Simulation summary

CaMg2WN4 (Pmn21), evaluated at temperature T = 300 K by DFT (r2SCAN) → a-axis lattice thermal conductivity of a single 100 nm grain 10 W/m·K, lattice thermal conductivity along the b axis within a single 100 nm grain 5.7 W/m·K, lattice thermal conductivity along the c axis within a single 100 nm grain 9.1 W/m·K
NaSr2IO6 (P21/c), evaluated at temperature T = 600 K by DFT (r2SCAN) → a-axis lattice thermal conductivity of a single 100 nm grain 1.1 W/m·K, lattice thermal conductivity along the b axis within a single 100 nm grain 0.91 W/m·K, lattice thermal conductivity along the c axis within a single 100 nm grain 1.1 W/m·K
SmMoO4F (P21/c), evaluated at temperature T = 300 K by DFT (r2SCAN) → a-axis lattice thermal conductivity of a single 100 nm grain 1.7 W/m·K, lattice thermal conductivity along the b axis within a single 100 nm grain 1.4 W/m·K, lattice thermal conductivity along the c axis within a single 100 nm grain 1.9 W/m·K
BaZn2O3 (Immm), evaluated at temperature T = 300 K by DFT (r2SCAN) → a-axis lattice thermal conductivity of a single 100 nm grain 3.4 W/m·K, lattice thermal conductivity along the b axis within a single 100 nm grain 3.1 W/m·K, lattice thermal conductivity along the c axis within a single 100 nm grain 2.6 W/m·K
Ba2GeP2 (P21/c), evaluated at temperature T = 300 K by r2SCAN+rVV10 → a-axis lattice thermal conductivity of a single 100 nm grain 1.4 W/m·K, lattice thermal conductivity along the b axis within a single 100 nm grain 1.6 W/m·K, lattice thermal conductivity along the c axis within a single 100 nm grain 1.6 W/m·K
Li2Cu3(SeO3)2(SeO4)2 (C2/c), evaluated at temperature T = 600 K by DFT (r2SCAN) → a-axis lattice thermal conductivity of a single 100 nm grain 1.0 W/m·K, lattice thermal conductivity along the b axis within a single 100 nm grain 1.3 W/m·K, lattice thermal conductivity along the c axis within a single 100 nm grain 0.82 W/m·K
CuGa5Te8 (P-42m), evaluated at temperature T = 300 K by r2SCAN+rVV10 → a-axis lattice thermal conductivity of a single 100 nm grain 3.0 W/m·K, lattice thermal conductivity along the b axis within a single 100 nm grain 3.0 W/m·K, lattice thermal conductivity along the c axis within a single 100 nm grain 2.0 W/m·K
YNMO (Y2NiMnO6) (P21/c), evaluated at temperature T = 600 K by r2SCAN+U → a-axis lattice thermal conductivity of a single 100 nm grain 2.9 W/m·K, lattice thermal conductivity along the b axis within a single 100 nm grain 2.9 W/m·K, lattice thermal conductivity along the c axis within a single 100 nm grain 3.1 W/m·K
SrCaMgP2 (Cmc21), evaluated at temperature T = 600 K by r2SCAN+rVV10 → a-axis lattice thermal conductivity of a single 100 nm grain 1.8 W/m·K, lattice thermal conductivity along the b axis within a single 100 nm grain 1.0 W/m·K, lattice thermal conductivity along the c axis within a single 100 nm grain 1.4 W/m·K
BaPt2S3 (P41212), at 600 K by DFT (r2SCAN) → a-axis lattice thermal conductivity of a single 100 nm grain 0.84 W/m·K, lattice thermal conductivity along the b axis within a single 100 nm grain 0.84 W/m·K, lattice thermal conductivity along the c axis within a single 100 nm grain 0.67 W/m·K
Ca2RhHfO6 (P21/c), evaluated at temperature T = 300 K by DFT (r2SCAN) → a-axis lattice thermal conductivity of a single 100 nm grain 3.6 W/m·K, lattice thermal conductivity along the b axis within a single 100 nm grain 3.6 W/m·K, lattice thermal conductivity along the c axis within a single 100 nm grain 3.8 W/m·K
platinum diselenide (PtSe2) (R-3m), evaluated at temperature T = 600 K by r2SCAN+rVV10 → a-axis lattice thermal conductivity of a single 100 nm grain 20 W/m·K, lattice thermal conductivity along the b axis within a single 100 nm grain 20 W/m·K, lattice thermal conductivity along the c axis within a single 100 nm grain 0.58 W/m·K
SnGeVO6 (P42nm), evaluated at temperature T = 600 K by r2SCAN+U → a-axis lattice thermal conductivity of a single 100 nm grain 5.5 W/m·K, lattice thermal conductivity along the b axis within a single 100 nm grain 5.5 W/m·K, lattice thermal conductivity along the c axis within a single 100 nm grain 6.0 W/m·K
monoclinic bismuth scandate, evaluated at temperature T = 300 K by DFT (r2SCAN) → a-axis lattice thermal conductivity of a single 100 nm grain 2.1 W/m·K, lattice thermal conductivity along the b axis within a single 100 nm grain 1.9 W/m·K, lattice thermal conductivity along the c axis within a single 100 nm grain 1.8 W/m·K
matlockite-type barium fluoride bromide (P4/nmm), evaluated at temperature T = 600 K by r2SCAN+rVV10 → a-axis lattice thermal conductivity of a single 100 nm grain 1.3 W/m·K, lattice thermal conductivity along the b axis within a single 100 nm grain 1.3 W/m·K, lattice thermal conductivity along the c axis within a single 100 nm grain 0.98 W/m·K
33R-silicon carbide (R3m), evaluated at temperature T = 300 K by DFT (r2SCAN) → a-axis lattice thermal conductivity of a single 100 nm grain 96 W/m·K, lattice thermal conductivity along the b axis within a single 100 nm grain 96 W/m·K, lattice thermal conductivity along the c axis within a single 100 nm grain 66 W/m·K
AgZnInTe3 (Cm), evaluated at temperature T = 300 K by r2SCAN+rVV10 → a-axis lattice thermal conductivity of a single 100 nm grain 1.2 W/m·K, lattice thermal conductivity along the b axis within a single 100 nm grain 1.8 W/m·K, lattice thermal conductivity along the c axis within a single 100 nm grain 1.1 W/m·K
Na2Ta4O11 (R-3c), at 300 K by DFT (r2SCAN) → a-axis lattice thermal conductivity of a single 100 nm grain 1.3 W/m·K, lattice thermal conductivity along the b axis within a single 100 nm grain 1.3 W/m·K, lattice thermal conductivity along the c axis within a single 100 nm grain 2.2 W/m·K
KPO2NH (R-3), evaluated at temperature T = 300 K by DFT (r2SCAN) → a-axis lattice thermal conductivity of a single 100 nm grain 0.76 W/m·K, lattice thermal conductivity along the b axis within a single 100 nm grain 0.76 W/m·K, lattice thermal conductivity along the c axis within a single 100 nm grain 0.94 W/m·K
MgCoSnO4 (Imma), evaluated at temperature T = 300 K by r2SCAN+U → a-axis lattice thermal conductivity of a single 100 nm grain 8.2 W/m·K, lattice thermal conductivity along the b axis within a single 100 nm grain 11 W/m·K, lattice thermal conductivity along the c axis within a single 100 nm grain 7.8 W/m·K
CuRhO2 (P63/mmc), evaluated at temperature T = 600 K by DFT (r2SCAN) → a-axis lattice thermal conductivity of a single 100 nm grain 20 W/m·K, lattice thermal conductivity along the b axis within a single 100 nm grain 20 W/m·K, lattice thermal conductivity along the c axis within a single 100 nm grain 20 W/m·K
Ba2NiTe4O10Cl2 (P-1), at 600 K by r2SCAN+U → a-axis lattice thermal conductivity of a single 100 nm grain 1.0 W/m·K, lattice thermal conductivity along the b axis within a single 100 nm grain 0.79 W/m·K, lattice thermal conductivity along the c axis within a single 100 nm grain 1.2 W/m·K
Na5NpO6 (C2/m), at 300 K by DFT (r2SCAN) → a-axis lattice thermal conductivity of a single 100 nm grain 2.1 W/m·K, lattice thermal conductivity along the b axis within a single 100 nm grain 1.9 W/m·K, lattice thermal conductivity along the c axis within a single 100 nm grain 2.1 W/m·K
MgMo2O5 (Cmcm), evaluated at temperature T = 600 K by r2SCAN+U → a-axis lattice thermal conductivity of a single 100 nm grain 3.2 W/m·K, lattice thermal conductivity along the b axis within a single 100 nm grain 2.4 W/m·K, lattice thermal conductivity along the c axis within a single 100 nm grain 2.7 W/m·K
Ta2NiRuSn2 (I-42d), evaluated at temperature T = 300 K by DFT (r2SCAN) → a-axis lattice thermal conductivity of a single 100 nm grain 6.8 W/m·K, lattice thermal conductivity along the b axis within a single 100 nm grain 6.8 W/m·K, lattice thermal conductivity along the c axis within a single 100 nm grain 6.1 W/m·K
BaNiCr2O8 (R-3), at 600 K by r2SCAN+U → a-axis lattice thermal conductivity of a single 100 nm grain 1.5 W/m·K, lattice thermal conductivity along the b axis within a single 100 nm grain 1.5 W/m·K, lattice thermal conductivity along the c axis within a single 100 nm grain 0.97 W/m·K
Ba2GeSe2S2 (P21/m), at 300 K by r2SCAN+rVV10 → a-axis lattice thermal conductivity of a single 100 nm grain 0.84 W/m·K, lattice thermal conductivity along the b axis within a single 100 nm grain 1.1 W/m·K, lattice thermal conductivity along the c axis within a single 100 nm grain 1.0 W/m·K
CrON (C2/m), at 600 K by DFT (r2SCAN) → a-axis lattice thermal conductivity of a single 100 nm grain 12 W/m·K, lattice thermal conductivity along the b axis within a single 100 nm grain 10 W/m·K, lattice thermal conductivity along the c axis within a single 100 nm grain 13 W/m·K
Cr2ZrS4 (C2/m), at 300 K by DFT (r2SCAN) (remark: metallic, and in good metals electrons carry most of the heat; the lattice part leaves out scattering by electrons, so may be too high) → a-axis lattice thermal conductivity of a single 100 nm grain 2.7 W/m·K, lattice thermal conductivity along the b axis within a single 100 nm grain 3.9 W/m·K, lattice thermal conductivity along the c axis within a single 100 nm grain 2.4 W/m·K
IrTe6Br3 (R-3c), evaluated at temperature T = 300 K by r2SCAN+rVV10 → a-axis lattice thermal conductivity of a single 100 nm grain 0.37 W/m·K, lattice thermal conductivity along the b axis within a single 100 nm grain 0.37 W/m·K, lattice thermal conductivity along the c axis within a single 100 nm grain 1.9 W/m·K
DyCuS2 (Pnma), evaluated at temperature T = 300 K by DFT (r2SCAN) → a-axis lattice thermal conductivity of a single 100 nm grain 1.1 W/m·K, lattice thermal conductivity along the b axis within a single 100 nm grain 1.9 W/m·K, lattice thermal conductivity along the c axis within a single 100 nm grain 1.2 W/m·K
magnesium tantalate (MgTa2O6) (Pmn21), evaluated at temperature T = 300 K by DFT (r2SCAN) → a-axis lattice thermal conductivity of a single 100 nm grain 5.3 W/m·K, lattice thermal conductivity along the b axis within a single 100 nm grain 3.9 W/m·K, lattice thermal conductivity along the c axis within a single 100 nm grain 3.5 W/m·K